Relaxed structures from a DFT study of Se on C's site at the intrinsic stacking fault on (111) in C (Fd-3m)

They can include metastable forms, forms that only their symmetry keeps from distorting, and reference structures, such as a clean host or a free molecule. Many lattices were held, and may come from another functional. Learned potentials proposed many of the starting structures, and made any amorphous part.

A periodic cell with the fault and a point defect at one site (263 C and 1 Se atoms), relaxed in r2SCAN:
264
Lattice="7.5537 -4.3611 0 0 8.7223 0 0 0 22.6721" pbc="T T T"
C 3.754 -2.167 1.497
C 6.27 -2.167 1.492
C 2.495 0.013 1.496
C 5.008 0.016 1.489
C 7.529 0.015 1.492
C 1.237 2.193 1.496
C 3.755 2.194 1.496
C 6.272 2.194 1.497
C 2.497 4.375 1.494
C 5.015 4.374 1.496
C 7.532 4.373 1.494
C 1.237 6.553 1.496
C 5.011 -2.893 2.008
C 7.528 -2.895 2.003
C 3.75 -0.711 2.008
C 6.26 -0.707 1.995
C 2.494 1.467 2.009
C 5.009 1.469 2.007
C 7.529 1.468 2.008
C 3.755 3.649 2.007
C 6.272 3.648 2.008
C 1.235 3.651 2.003
C 2.495 5.828 2.008
C 1.235 8.007 2.007
C 5.005 -2.889 3.545
C 7.517 -2.888 3.534
C 3.744 -0.71 3.547
C 6.249 -0.7 3.519
C 2.488 1.471 3.547
C 5.004 1.474 3.547
C 7.523 1.471 3.545
C 1.224 3.656 3.534
C 3.75 3.654 3.543
C 6.268 3.652 3.546
C 2.489 5.83 3.546
C 1.229 8.009 3.543
C 7.493 -1.419 4.011
C 1.224 0.74 4.05
C 2.489 2.93 4.05
C 6.263 -3.616 4.057
C 4.998 -1.432 4.053
C 3.745 0.745 4.065
C 6.257 0.749 4.053
C 5.01 2.928 4.057
C 7.524 2.923 4.061
C 1.228 5.106 4.057
C 3.749 5.106 4.061
C 2.487 7.28 4.057
C 7.477 -1.41 5.512
C 6.26 -3.613 5.597
C 4.995 -1.435 5.596
C 1.212 0.747 5.58
C 3.747 0.744 5.614
C 6.257 0.753 5.596
C 2.477 2.938 5.58
C 5.013 2.933 5.595
C 7.524 2.923 5.604
C 1.223 5.107 5.597
C 3.749 5.105 5.604
C 2.484 7.275 5.595
C 1.155 2.24 6.001
C 6.244 -2.154 6.092
C 2.484 0.001 6.106
C 5.005 0.017 6.123
C 7.505 0.031 6.092
C 3.758 2.209 6.106
C 6.268 2.2 6.121
C 2.489 4.38 6.111
C 5.011 4.382 6.121
C 7.523 4.377 6.111
C 1.228 6.552 6.121
C 3.747 6.555 6.121
C 0.957 2.355 7.409
C 2.495 -0.139 7.635
C 3.884 2.269 7.636
C 7.537 -4.345 7.656
C 6.236 -2.16 7.652
C 5.015 0.011 7.676
C 7.506 0.04 7.652
C 6.296 2.198 7.679
C 2.495 4.368 7.656
C 5.034 4.392 7.677
C 1.231 6.527 7.677
C 3.762 6.531 7.679
C 7.483 -2.867 8.124
C 1.189 3.675 8.124
C 5.018 -2.898 8.187
C 3.777 -0.747 8.204
C 6.273 -0.714 8.185
C 5.052 1.463 8.204
C 7.536 1.464 8.187
C 6.292 3.648 8.192
C 3.789 3.67 8.196
C 2.505 5.809 8.192
C 1.234 7.966 8.196
Se 2.364 1.541 8.318
C 5.065 -2.922 9.74
C 6.318 -0.74 9.739
C 0.064 1.456 9.722
C 1.288 3.577 9.722
C 6.327 3.627 9.744
C 0.027 5.796 9.74
C 2.539 5.79 9.744
C 3.811 -0.758 9.775
C 1.292 -0.746 9.765
C 5.079 1.439 9.775
C 3.81 3.615 9.765
C 2.673 1.364 10.09
C 6.34 -3.646 10.253
C 5.068 -1.482 10.27
C 6.335 0.712 10.27
C 0.036 2.887 10.254
C 5.075 2.894 10.278
C 1.292 5.054 10.252
C 3.808 5.069 10.269
C 2.548 7.241 10.278
C 0.032 7.251 10.269
C 1.318 0.69 10.357
C 3.883 0.665 10.395
C 2.579 2.874 10.357
C 6.331 -3.652 11.83
C 5.074 -1.481 11.842
C 6.337 0.707 11.842
C 0.039 2.885 11.833
C 5.07 2.889 11.848
C 1.293 5.065 11.83
C 3.81 5.072 11.838
C 0.031 7.247 11.838
C 2.551 7.248 11.848
C 1.286 0.694 11.889
C 3.862 0.677 11.919
C 2.56 2.9 11.889
C 5.072 -2.928 12.356
C 3.822 -0.763 12.393
C 6.333 -0.749 12.357
C 0.029 1.434 12.371
C 2.563 1.427 12.41
C 5.089 1.433 12.393
C 1.29 3.618 12.371
C 3.815 3.622 12.379
C 6.327 3.617 12.359
C 0.036 5.794 12.356
C 2.549 5.795 12.359
C 1.288 7.968 12.38
C 3.805 -0.753 13.942
C 6.321 -0.742 13.924
C 0.022 1.441 13.93
C 2.546 1.438 13.95
C 5.073 1.442 13.942
C 1.281 3.621 13.93
C 3.807 3.622 13.934
C 6.323 3.621 13.924
C 0.028 5.799 13.923
C 2.543 5.797 13.924
C 5.063 5.798 13.923
C 1.285 7.975 13.934
C 6.318 -3.648 14.443
C 5.063 -1.472 14.447
C 6.323 0.713 14.447
C 0.022 2.895 14.444
C 5.064 2.897 14.449
C 1.282 5.074 14.443
C 3.802 5.075 14.443
C 2.541 7.249 14.45
C 0.024 7.253 14.443
C 1.281 0.712 14.451
C 3.805 0.71 14.456
C 2.542 2.896 14.451
C 6.311 -3.644 15.979
C 5.055 -1.465 15.981
C 1.274 0.716 15.982
C 3.796 0.716 15.985
C 6.315 0.716 15.981
C 0.016 2.898 15.98
C 2.535 2.9 15.982
C 5.054 2.9 15.982
C 1.276 5.079 15.979
C 3.794 5.08 15.979
C 0.016 7.258 15.979
C 2.534 7.256 15.982
C 3.792 -2.189 16.493
C 6.31 -2.19 16.493
C 2.532 -0.01 16.493
C 5.053 -0.01 16.493
C 1.273 2.173 16.492
C 3.792 2.173 16.493
C 6.31 2.172 16.493
C 0.016 4.353 16.493
C 2.533 4.354 16.492
C 5.051 4.354 16.492
C 1.273 6.533 16.492
C 0.013 8.713 16.492
C 3.784 -2.185 18.028
C 6.302 -2.185 18.028
C 2.525 -0.004 18.028
C 5.044 -0.005 18.028
C 1.266 2.177 18.027
C 3.784 2.177 18.028
C 6.302 2.176 18.028
C 0.008 4.357 18.028
C 2.525 4.358 18.027
C 5.043 4.358 18.028
C 1.265 6.537 18.028
C 0.006 8.718 18.027
C 5.041 -2.91 18.539
C 1.263 -0.73 18.539
C 3.782 -0.73 18.539
C 6.3 -0.73 18.539
C 0.005 1.451 18.539
C 2.522 1.451 18.538
C 5.041 1.451 18.539
C 1.264 3.632 18.539
C 3.782 3.632 18.539
C 6.299 3.631 18.539
C 0.005 5.812 18.539
C 2.523 5.812 18.539
C 5.033 -2.906 20.074
C 7.551 -2.906 20.074
C 1.256 -0.725 20.074
C 3.774 -0.725 20.074
C 6.292 -0.725 20.074
C 2.515 1.456 20.073
C 5.033 1.456 20.074
C 7.551 1.455 20.074
C 1.256 3.636 20.074
C 3.774 3.636 20.074
C 6.292 3.636 20.074
C 2.515 5.817 20.074
C 6.29 -3.631 20.585
C 2.513 -1.451 20.585
C 5.03 -1.451 20.585
C 7.549 -1.451 20.585
C 1.254 0.73 20.585
C 3.771 0.73 20.584
C 6.289 0.73 20.585
C 2.513 2.911 20.585
C 5.03 2.911 20.585
C 7.548 2.91 20.585
C 1.254 5.091 20.585
C 3.772 5.091 20.585
C 6.282 -3.627 22.12
C 2.505 -1.446 22.121
C 5.022 -1.446 22.119
C 7.541 -1.446 22.12
C 1.246 0.734 22.12
C 3.763 0.735 22.119
C 6.281 0.735 22.119
C 2.505 2.915 22.121
C 5.023 2.915 22.121
C 7.541 2.914 22.121
C 1.246 5.095 22.12
C 3.765 5.096 22.121
C 7.539 -4.353 22.631
C 3.762 -2.172 22.632
C 6.279 -2.172 22.63
C 2.502 0.009 22.632
C 5.018 0.011 22.629
C 7.538 0.01 22.63
C 1.244 2.189 22.632
C 3.761 2.19 22.632
C 6.279 2.189 22.632
C 2.504 4.37 22.631
C 5.022 4.37 22.632
C 1.244 6.55 22.632

A periodic cell with the fault and a point defect at one site (263 C and 1 Se atoms), relaxed in r2SCAN:
264
Lattice="7.5537 -4.3611 0 0 8.7223 0 0 0 22.6721" pbc="T T T"
C 3.797 -2.171 1.498
C 6.316 -2.17 1.498
C 0.026 0.014 1.49
C 2.539 0.01 1.498
C 5.056 0.009 1.495
C 1.28 2.192 1.498
C 3.798 2.191 1.497
C 6.318 2.192 1.494
C 0.019 4.372 1.498
C 2.537 4.372 1.495
C 5.059 4.374 1.493
C 1.28 6.553 1.498
C 5.059 -2.895 2.009
C 1.284 -0.714 2.009
C 3.799 -0.717 2.008
C 6.316 -0.715 2.01
C 0.025 1.467 2.009
C 2.54 1.465 2.01
C 5.06 1.464 2.004
C 1.279 3.648 2.008
C 3.799 3.649 2.004
C 6.328 3.652 1.996
C 0.023 5.827 2.009
C 2.539 5.826 2.009
C 5.065 -2.891 3.547
C 1.29 -0.712 3.548
C 3.806 -0.715 3.545
C 6.32 -0.711 3.547
C 0.03 1.472 3.548
C 2.546 1.469 3.549
C 5.071 1.471 3.536
C 1.285 3.652 3.545
C 3.811 3.655 3.535
C 6.339 3.659 3.521
C 0.029 5.831 3.547
C 2.545 5.828 3.547
C 5.095 2.941 4.013
C 6.331 -3.614 4.054
C 2.548 -1.444 4.058
C 5.064 -1.44 4.062
C 1.289 0.743 4.066
C 3.81 0.738 4.051
C 6.325 0.743 4.058
C 0.025 2.927 4.058
C 2.545 2.929 4.051
C 1.286 5.104 4.063
C 3.807 5.105 4.058
C 0.037 7.288 4.055
C 5.111 2.95 5.514
C 6.331 -3.61 5.598
C 2.55 -1.449 5.596
C 5.064 -1.44 5.606
C 1.287 0.742 5.615
C 3.823 0.745 5.582
C 6.328 0.746 5.598
C 0.021 2.932 5.596
C 2.558 2.937 5.582
C 1.286 5.104 5.606
C 3.811 5.106 5.598
C 0.04 7.286 5.598
C 3.879 2.239 6.003
C 3.807 -2.171 6.123
C 6.321 -2.163 6.123
C 0.029 0.016 6.125
C 2.55 0 6.108
C 5.066 0.014 6.113
C 1.277 2.207 6.108
C 6.344 2.205 6.093
C 0.024 4.381 6.123
C 2.546 4.378 6.113
C 5.083 4.391 6.093
C 1.288 6.554 6.123
C 4.077 2.353 7.41
C 2.54 -0.14 7.637
C 1.151 2.268 7.637
C 3.804 -2.197 7.679
C 6.293 -2.164 7.68
C 0.019 0.01 7.678
C 5.052 0.015 7.657
C 6.352 2.2 7.654
C 0 4.391 7.679
C 2.54 4.366 7.657
C 5.082 4.4 7.654
C 1.273 6.53 7.68
C 5.105 1.493 8.126
C 3.846 3.673 8.125
C 5.052 -2.899 8.188
C 7.536 -2.899 8.205
C 3.801 -0.757 8.197
C 6.296 -0.715 8.193
C 6.316 3.646 8.186
C 1.246 3.669 8.197
C 0.017 5.823 8.188
C 2.53 5.808 8.193
C 1.258 7.974 8.205
Se 2.671 1.54 8.32
C 6.262 -0.735 9.745
C 7.523 1.438 9.742
C 4.971 1.455 9.723
C 3.747 3.576 9.723
C 6.271 3.619 9.74
C 2.495 5.789 9.745
C 5.008 5.794 9.741
C 7.509 -2.923 9.776
C 3.743 -0.748 9.766
C 1.225 3.613 9.766
C 1.224 7.963 9.776
C 2.362 1.362 10.091
C 5.003 -1.473 10.27
C 7.514 -1.468 10.28
C 6.249 0.713 10.254
C 4.999 2.885 10.255
C 7.52 2.878 10.271
C 1.227 5.067 10.27
C 3.743 5.053 10.254
C 6.253 5.072 10.271
C 2.487 7.239 10.28
C 1.152 0.664 10.397
C 3.717 0.689 10.359
C 2.456 2.872 10.359
C 5.004 -1.477 11.84
C 7.519 -1.474 11.849
C 6.258 0.707 11.832
C 4.996 2.883 11.834
C 7.514 2.879 11.843
C 1.224 5.07 11.84
C 3.742 5.063 11.832
C 6.252 5.066 11.843
C 2.484 7.246 11.849
C 1.173 0.675 11.921
C 3.749 0.692 11.89
C 2.475 2.899 11.89
C 7.499 -2.93 12.395
C 3.747 -0.756 12.381
C 6.261 -0.746 12.36
C 2.472 1.426 12.411
C 5.006 1.433 12.372
C 7.517 1.431 12.358
C 1.22 3.621 12.381
C 3.745 3.617 12.372
C 6.256 3.61 12.359
C 2.486 5.793 12.36
C 4.999 5.792 12.358
C 1.213 7.957 12.395
C 7.516 -2.921 13.944
C 3.75 -0.75 13.936
C 6.266 -0.742 13.926
C 5.013 1.439 13.931
C 7.525 1.435 13.925
C 1.228 3.62 13.936
C 3.754 3.619 13.931
C 6.268 3.617 13.925
C 2.492 5.795 13.926
C 5.007 5.797 13.925
C 1.23 7.967 13.944
C 2.489 1.436 13.951
C 5.011 -1.472 14.445
C 6.27 0.711 14.444
C 5.013 2.892 14.446
C 7.526 2.887 14.448
C 1.233 5.073 14.445
C 3.752 5.072 14.444
C 6.265 5.071 14.448
C 7.525 -1.467 14.451
C 1.23 0.708 14.457
C 3.754 0.709 14.452
C 2.493 2.894 14.453
C 2.493 7.247 14.451
C 5.019 -1.467 15.981
C 7.534 -1.464 15.983
C 1.239 0.713 15.986
C 3.761 0.713 15.984
C 6.278 0.714 15.981
C 2.5 2.897 15.984
C 5.019 2.895 15.981
C 7.533 2.893 15.983
C 1.241 5.077 15.981
C 3.759 5.076 15.981
C 6.274 5.074 15.983
C 2.501 7.254 15.984
C 6.279 -2.192 16.494
C 2.503 -0.012 16.494
C 5.022 -0.012 16.493
C 7.538 -0.01 16.494
C 1.243 2.17 16.494
C 3.762 2.17 16.493
C 6.278 2.169 16.494
C 5.019 4.35 16.494
C 7.536 4.349 16.495
C 2.502 4.351 16.494
C 1.243 6.53 16.494
C 3.762 6.53 16.494
C 6.287 -2.188 18.029
C 2.51 -0.007 18.029
C 5.029 -0.007 18.029
C 7.546 -0.006 18.029
C 1.251 2.174 18.029
C 3.769 2.174 18.028
C 6.286 2.173 18.029
C 2.51 4.355 18.029
C 5.027 4.354 18.029
C 7.545 4.354 18.029
C 1.251 6.535 18.029
C 3.769 6.534 18.029
C 7.548 -2.913 18.54
C 3.772 -0.733 18.54
C 6.289 -0.733 18.54
C 2.512 1.448 18.539
C 5.03 1.448 18.54
C 7.548 1.448 18.54
C 1.253 3.629 18.54
C 3.771 3.629 18.54
C 6.288 3.628 18.541
C 2.512 5.81 18.54
C 5.03 5.809 18.54
C 1.253 7.99 18.54
C 5.038 -2.909 20.075
C 1.261 -0.728 20.075
C 3.779 -0.728 20.075
C 6.297 -0.728 20.076
C 0.002 1.453 20.075
C 2.52 1.453 20.074
C 5.038 1.452 20.075
C 1.261 3.634 20.076
C 3.778 3.633 20.076
C 6.296 3.633 20.076
C 0.002 5.814 20.075
C 2.519 5.814 20.076
C 6.299 -3.634 20.586
C 2.522 -1.453 20.587
C 5.04 -1.454 20.587
C 1.264 0.728 20.585
C 3.781 0.727 20.586
C 6.299 0.727 20.586
C 0.004 2.908 20.587
C 2.522 2.908 20.586
C 5.04 2.908 20.587
C 1.263 5.089 20.587
C 3.781 5.088 20.586
C 0.004 7.269 20.586
C 6.307 -3.629 22.121
C 2.53 -1.449 22.122
C 5.047 -1.449 22.122
C 1.272 0.733 22.12
C 3.788 0.732 22.122
C 6.306 0.732 22.121
C 0.012 2.913 22.122
C 2.529 2.913 22.122
C 5.047 2.913 22.122
C 1.27 5.093 22.122
C 3.788 5.093 22.121
C 0.013 7.274 22.121
C 3.79 -2.175 22.634
C 6.309 -2.174 22.634
C 0.017 0.008 22.63
C 2.532 0.006 22.633
C 5.049 0.005 22.633
C 1.273 2.187 22.633
C 3.79 2.187 22.634
C 6.31 2.187 22.632
C 0.013 4.368 22.634
C 2.531 4.368 22.633
C 5.05 4.369 22.632
C 1.273 6.548 22.634

A periodic cell with the fault and a point defect at one site (263 C and 1 Se atoms), relaxed in r2SCAN:
264
Lattice="7.5537 -4.3611 0 0 8.7223 0 0 0 22.6721" pbc="T T T"
C 6.294 -2.181 1.508
C 0.001 0 1.506
C 2.517 0 1.511
C 5.033 0 1.506
C 7.553 0 1.508
C 1.259 2.179 1.511
C 3.776 2.179 1.511
C 6.295 2.18 1.508
C 2.517 4.358 1.506
C 5.036 4.361 1.508
C 1.259 6.54 1.508
C 3.776 6.54 1.508
C 1.259 -0.727 2.022
C 3.776 -0.727 2.022
C 6.29 -0.725 2.017
C 0.001 1.453 2.022
C 2.517 1.453 2.028
C 5.034 1.453 2.022
C 1.259 3.633 2.022
C 3.776 3.632 2.022
C 6.298 3.636 2.017
C 0 5.814 2.021
C 2.517 5.809 2.017
C 5.035 5.814 2.021
C 7.553 -2.906 3.564
C 3.775 -0.729 3.564
C 6.287 -0.723 3.553
C 2.518 1.453 3.576
C 5.036 1.455 3.564
C 1.256 3.633 3.564
C 3.779 3.633 3.564
C 6.302 3.638 3.553
C 0 5.814 3.561
C 2.518 5.805 3.553
C 5.035 5.814 3.561
C 1.26 7.993 3.564
C 6.297 -3.632 4.074
C 5.031 -1.454 4.074
C 7.538 -1.446 4.063
C 1.259 0.726 4.088
C 3.776 0.726 4.088
C 6.292 0.729 4.074
C 2.517 2.906 4.088
C 5.051 2.916 4.063
C 1.257 5.083 4.074
C 3.778 5.083 4.074
C 0.004 7.269 4.074
C 2.517 7.25 4.063
C 6.296 -3.627 5.617
C 5.027 -1.457 5.617
C 7.514 -1.432 5.588
C 1.252 0.722 5.642
C 3.783 0.722 5.642
C 6.292 0.734 5.617
C 2.517 2.915 5.642
C 5.075 2.929 5.588
C 1.253 5.081 5.617
C 3.782 5.081 5.617
C 2.517 7.222 5.588
C 0.008 7.266 5.617
C 6.276 -2.173 6.127
C 2.518 -0.073 6.12
C 5.038 -0.002 6.139
C 7.537 0.011 6.127
C 1.196 2.216 6.12
C 3.839 2.216 6.12
C 6.312 2.188 6.127
C 2.517 4.363 6.139
C 5.051 4.372 6.127
C 7.551 4.359 6.139
C 1.256 6.521 6.127
C 3.778 6.521 6.127
C 2.518 -0.344 7.649
C 0.961 2.351 7.649
C 4.073 2.351 7.649
C 6.242 -2.171 7.681
C 0.002 0 7.679
C 5.033 0 7.679
C 7.518 0.039 7.681
C 6.347 2.19 7.681
C 2.517 4.358 7.679
C 5.071 4.4 7.681
C 1.241 6.49 7.681
C 3.794 6.49 7.681
Se 2.517 1.453 7.932
C 7.47 -2.878 8.203
C 3.792 -0.815 8.203
C 6.273 -0.716 8.197
C 5.118 1.483 8.203
C 6.315 3.645 8.197
C 1.191 3.69 8.203
C 3.844 3.69 8.203
C -0.001 5.814 8.195
C 2.517 5.79 8.197
C 5.035 5.814 8.195
C 1.243 7.907 8.203
C 7.537 -2.898 9.745
C 3.775 -0.747 9.745
C 6.285 -0.722 9.744
C 5.05 1.463 9.745
C 1.242 3.642 9.745
C 3.793 3.642 9.745
C 6.303 3.639 9.744
C -0.001 5.814 9.744
C 2.517 5.803 9.744
C 5.035 5.814 9.744
C 1.259 7.976 9.745
C 2.517 1.453 9.834
C 6.292 -3.633 10.267
C 5.034 -1.458 10.267
C 7.545 -1.45 10.266
C 1.247 0.719 10.267
C 3.787 0.719 10.267
C 6.296 0.728 10.267
C 2.517 2.919 10.267
C 5.043 2.911 10.266
C 1.256 5.088 10.267
C 3.779 5.088 10.267
C 0 7.265 10.267
C 2.517 7.258 10.265
C 5.036 -1.456 11.829
C 7.551 -1.454 11.829
C 1.25 0.721 11.832
C 3.784 0.721 11.832
C 6.296 0.726 11.829
C 2.517 2.915 11.832
C 5.037 2.907 11.829
C 7.552 2.905 11.829
C 1.257 5.089 11.829
C 3.777 5.088 11.829
C 6.292 5.087 11.829
C 2.517 7.265 11.829
C 2.517 1.453 12.348
C 7.55 -2.908 12.351
C 3.777 -0.731 12.351
C 6.294 -0.728 12.351
C 5.038 1.453 12.351
C 7.553 1.453 12.351
C 1.257 3.636 12.351
C 3.778 3.636 12.351
C 6.294 3.633 12.351
C 2.517 5.814 12.351
C 5.035 5.814 12.351
C 1.257 7.992 12.351
C 7.552 -2.908 13.913
C 3.776 -0.729 13.913
C 6.294 -0.727 13.913
C 2.517 1.453 13.911
C 5.036 1.453 13.913
C 7.553 1.453 13.913
C 1.257 3.634 13.913
C 3.777 3.634 13.913
C 6.294 3.634 13.913
C 2.517 5.814 13.913
C 5.035 5.814 13.913
C 1.258 7.994 13.913
C 5.035 -1.455 14.431
C 7.553 -1.454 14.431
C 1.258 0.726 14.43
C 3.776 0.726 14.43
C 6.294 0.726 14.431
C 2.517 2.907 14.43
C 5.035 2.907 14.431
C 7.553 2.907 14.431
C 1.258 5.087 14.431
C 3.776 5.087 14.431
C 6.294 5.087 14.431
C 2.517 7.267 14.43
C 5.035 -1.455 15.969
C 7.553 -1.454 15.969
C 1.258 0.726 15.968
C 3.776 0.726 15.968
C 6.294 0.726 15.969
C 2.517 2.907 15.968
C 5.035 2.907 15.969
C 7.553 2.907 15.969
C 1.258 5.087 15.969
C 3.776 5.087 15.969
C 6.294 5.087 15.969
C 2.517 7.268 15.969
C 6.294 -2.181 16.483
C 2.517 -0.001 16.482
C 5.035 -0.001 16.482
C 7.553 -0.001 16.483
C 1.258 2.18 16.482
C 3.776 2.18 16.482
C 6.294 2.18 16.482
C 2.517 4.36 16.482
C 5.035 4.36 16.483
C 7.553 4.36 16.482
C 1.258 6.541 16.483
C 3.776 6.541 16.483
C 6.294 -2.181 18.022
C 2.517 -0.001 18.022
C 5.035 -0.001 18.022
C 7.553 -0.001 18.022
C 1.258 2.18 18.022
C 3.776 2.18 18.022
C 6.294 2.18 18.022
C 2.517 4.36 18.022
C 5.035 4.36 18.022
C 7.553 4.361 18.022
C 1.258 6.541 18.022
C 3.776 6.541 18.022
C 3.776 -0.727 18.535
C 6.294 -0.727 18.535
C -0.001 1.453 18.535
C 2.517 1.453 18.535
C 5.035 1.453 18.535
C 7.553 1.453 18.535
C 1.258 3.634 18.535
C 3.776 3.634 18.535
C 6.294 3.634 18.535
C 2.517 5.814 18.535
C 5.035 5.814 18.535
C 1.258 7.995 18.535
C 1.258 -0.727 20.075
C 3.776 -0.727 20.075
C 6.294 -0.727 20.075
C -0.001 1.453 20.075
C 2.517 1.453 20.074
C 5.035 1.453 20.075
C 7.553 1.453 20.075
C 1.258 3.634 20.075
C 3.776 3.634 20.075
C 6.294 3.634 20.075
C 2.517 5.814 20.075
C 5.035 5.814 20.075
C 2.517 -1.454 20.588
C 5.035 -1.454 20.588
C 1.259 0.727 20.587
C 3.776 0.726 20.587
C 6.294 0.726 20.588
C -0.001 2.907 20.588
C 2.517 2.906 20.587
C 5.035 2.907 20.588
C 1.258 5.087 20.588
C 3.776 5.087 20.588
C 6.294 5.087 20.588
C -0.001 7.268 20.588
C 6.294 -3.635 22.127
C 2.517 -1.454 22.128
C 5.035 -1.454 22.127
C 1.259 0.727 22.127
C 3.776 0.726 22.127
C 6.294 0.726 22.127
C 0 2.907 22.128
C 2.517 2.906 22.127
C 5.035 2.907 22.128
C 1.258 5.087 22.127
C 3.776 5.087 22.127
C 0 7.268 22.127
C 3.776 -2.181 22.64
C 6.294 -2.181 22.64
C 0.001 0 22.639
C 2.517 0 22.641
C 5.034 0 22.639
C 1.259 2.18 22.641
C 3.776 2.18 22.641
C 6.294 2.18 22.64
C 0 4.36 22.64
C 2.517 4.359 22.639
C 5.035 4.36 22.64
C 1.258 6.541 22.64
